Computed values

Calculations on the loss of one H atom from adsorbed HfH(NH₂)Cl₂ to the Hf/N-terminated HfN(100) surface, leaving Hf(NH₂)Cl₂* and H* with rev-vdW-DF2 yield a hafnium-hydrogen distance in the activated complex (bond being broken) of 3.39 Å, an absolute value of the transition-state imaginary frequency, frozen slab of 444 cm-1, a transition-state net Bader charge of the adsorbate of -0.96 e and a zero-point energy correction to the forward activation energy of -0.08 eV.